HSE06 gives SrCuSn (P6₃/mmc, no. 194) (remark: without LO-TO splitting) a top zone-centre optical mode of 193 cm^-1.